Simulation summary

When a (100)-oriented surface of AgCu2Al [Pmmn] (t_film = 12.9 Å) is calculated with EAM (force field), the surface energy is 1.23 J m⁻². When a (001)-oriented surface of Pt5P2 [C2/c] (t_film = 7.3 Å) is calculated with r2SCAN+SOC (remark: doubtful: it includes the strain energy of another functional's geometry), the surface energy is 1.39 J m⁻². We ran DFT-r2SCAN on a (010)-oriented surface of VHf3NbC5 [Imm2] (t_film = 6.7 Å) and found that its surface energy is 1.62 J m⁻². When the (010) surface of SrSbO2Cl [P21/m] (12.5 Å film) is calculated with DFT-r2SCAN, the surface energy is 0.46 J m⁻². When a (101)-oriented surface of NaMgSb [P4/nmm] (t_film = 11.8 Å) is calculated with DFT-r2SCAN, the surface energy is 0.69 J m⁻². We ran DFT-PBEsol on a (100)-oriented surface of Li2EuGeS4 [I-42m] (t_film = 13.0 Å) and found that its surface energy is 0.47 J m⁻². When a (001)-oriented surface of ScAgSe2 [P212121] (t_film = 13.1 Å) is calculated with HSE12s (remark: doubtful: it includes the strain energy of another functional's geometry), the surface energy is 0.45 J m⁻². When a (0001)-oriented surface of Fr2RbSb [P63/mmc] (t_film = 12.0 Å) is calculated with r2SCAN+D3(BJ), the surface energy is 0.17 J m⁻². We ran DFT-r2SCAN on a (010)-oriented surface of HfCoSi [Pnma] (t_film = 5.7 Å) and found that its surface energy is 2.60 J m⁻². We ran PET-OMat-S (machine-learned potential) on a (100)-oriented surface of MgBiS2Br [C2/m] (t_film = 6.3 Å) and found that its surface energy is 0.36 J m⁻². We ran DFT-r2SCAN on a (001)-oriented surface of Zr2Sn [Pnma] (t_film = 4.6 Å) and found that its surface energy is 1.69 J m⁻². When a (100)-oriented surface of PdAu4Ag3 [I4/mmm] (t_film = 4.0 Å) is calculated with DFT-HSE06 (remark: doubtful: it includes the strain energy of another functional's geometry), the surface energy is 1.01 J m⁻². We ran r2SCAN+SOC on the (100) surface of Mg2Cd3S3Se2 [Imm2] (4.2 Å film) (remark: doubtful: it includes the strain energy of another functional's geometry) and found that its surface energy is 0.42 J m⁻². When the (110) surface of CuAuSn [F-43m] (4.3 Å film) is calculated with r2SCAN+SOC, the surface energy is 0.88 J m⁻². When a (100)-oriented surface of Sn2MnTe4 [C2/m] (t_film = 13.5 Å) is calculated with DFT-r2SCAN (remark: doubtful: it includes the strain energy of another functional's geometry), the surface energy is 0.23 J m⁻². When a (110)-oriented surface of ordered Mg0.5Zn0.5La [Fm-3m] (t_film = 5.4 Å) is calculated with DFT-HSE06 (remark: doubtful: it includes the strain energy of another functional's geometry), the surface energy is 0.84 J m⁻². We ran DFT-r2SCAN on a (11-20)-oriented surface of MgPbSSe [P-6m2] (t_film = 10.0 Å) and found that its surface energy is 0.45 J m⁻². We ran r2SCAN+rVV10 on a (110)-oriented surface of CaIr2Sn2 [P4/nmm] (t_film = 4.4 Å) (remark: doubtful: it includes the strain energy of another functional's geometry) and found that its surface energy is 1.12 J m⁻². We ran DFT-PBEsol on a (101)-oriented surface of Nb3Si2 [P4/mbm] (t_film = 10.8 Å) and found that its surface energy is 2.70 J m⁻². We ran DFT-r2SCAN on a (11-20)-oriented surface of Na4BaAs2 [R-3m] (t_film = 12.5 Å) and found that its surface energy is 0.50 J m⁻². When the (100) surface of Ta3WMo [C2/m] (13.1 Å film) is calculated with r2SCAN+SOC (remark: doubtful: it includes the strain energy of another functional's geometry), the surface energy is 3.25 J m⁻². When a (010)-oriented surface of La6Ag5Al [Cmmm] (t_film = 8.0 Å) is calculated with DFT-PBEsol, the surface energy is 0.83 J m⁻². When a (110)-oriented surface of ordered MgS0.5Se0.5 [I-42d] (t_film = 6.1 Å) is calculated with rSCAN (remark: doubtful: it includes the strain energy of another functional's geometry), the surface energy is 0.61 J m⁻². We ran BEEF-vdW on the (100) surface of Pb3SnSe4 [I4/mmm] (6.1 Å film) (remark: doubtful: it includes the strain energy of another functional's geometry) and found that its surface energy is 0.18 J m⁻². We ran Stillinger-Weber (force field) on a (11-20)-oriented surface of CdS [R3m] (t_film = 10.3 Å) and found that its surface energy is 0.92 J m⁻². We ran MACE-MPA-0 (machine-learned potential) on the (010) surface of CsKPt2O4 [Amm2] (10.2 Å film) and found that its surface energy is 0.15 J m⁻². When a (010)-oriented surface of Ga4N3As [Cm] (t_film = 6.7 Å) is calculated with DFT (LDA) (remark: doubtful: it includes the strain energy of another functional's geometry), the surface energy is 0.76 J m⁻². When a (11-20)-oriented surface of Cs2PtF6 [P-3m1] (t_film = 9.3 Å) is calculated with DFT (LDA), the surface energy is 0.48 J m⁻². When a (110)-oriented surface of VN [I41md] (t_film = 7.5 Å) is calculated with HISS (remark: doubtful: it includes the strain energy of another functional's geometry), the surface energy is 3.32 J m⁻². When a (100)-oriented surface of epsilon-Ag3Sn [Pmmn] (t_film = 9.6 Å) is calculated with DFT-PBEsol, the surface energy is 0.76 J m⁻². We ran DFT-r2SCAN on a (001)-oriented surface of ZrNbSb [I4/mmm] (t_film = 22.3 Å) and found that its surface energy is 1.02 J m⁻². We ran DFT-r2SCAN on a (11-20)-oriented surface of AlP3 [R-3m] (t_film = 10.6 Å) and found that its surface energy is 0.77 J m⁻².